[HSE06] W adsorbed on free-standing single-layer 2H-MoTe2 (remark: the same atoms are lower as another defect; may be a broken-symmetry spin state; such sites, shapes and spins missed their lab check): overall spin moment when the charge is -1 = 5 μ_B
[ωB97M-V without VV10//ωB97X-D3(BJ)] gaseous BrCl, name: bromine monochloride (remark: not checked against measurements): mean static electronic polarizability ⟨α⟩ = 5.63 Å^3
[ωB97M-V/C-PCM//B3LYP-D4] the aqueous cleavage of the Si-Si bond of SiH3-SiH3 (a cluster model of silicon) by HF, 3 further explicit waters, etchant at 1 mol/L, associative path (remark: this method missed its lab check): Gibbs free energy of activation ΔG‡ at 25 °C for the greatest climb from the reactants or any previously reached minimum = 120.0 kJ mol⁻¹, log10 of the Eyring rate constant per bond (s⁻¹) at 25 °C and 1 M etchant = -8.2
[r2SCAN] a Si vacancy near the interface of pseudomorphic Si0.75Ge0.25 on Si(001), 3.4 Å into the Si from interface 1, at a site bonded to 4 Si (remark: one site in one model; a nearby site is lower; a lower state of another sort isn't counted; the same calculation in HSE06 missed its lab check): E(0/-1) − EV, with EV of Si0.75Ge0.25 = 0.27 eV